Computed values

Co5In (space group P-62m, hexagonal) was studied in SevenNet-0 (machine-learned potential), where its bulk modulus equals 113 GPa.